| Compound | Case | Method | Remark | Metal-ion effective charge averaged over its polar off-centering [e] |
|---|---|---|---|---|
| 2D Sn2SeTe (SnS prototype), top Sn+Se, bottom Sn+Te | relaxed from a polar start | LDA | not checked against measurements | 5.9 |